Calculated properties

We ran r2SCAN meta-GGA on InAs (F-43m) (in shear on (111) along [11-2], other stresses relaxed) and found that its initial shear modulus is 22.7 GPa.

We ran r2SCAN meta-GGA on BP (F-43m) (in shear on (111) along [1-10], other stresses relaxed) and found that its initial shear modulus is 159 GPa.

When CdTe (F-43m, #216) (shear plane (001), shear direction [110], remaining stresses zero) is calculated with r2SCAN meta-GGA, the initial shear modulus is 20 GPa.

When ZrO2 (P21/c, #14) (baddeleyite-type, a < b < c setting, β = 99°, relaxed (pure) shear on the (110)[001] slip system) is calculated with r2SCAN meta-GGA, the initial shear modulus is 80 GPa.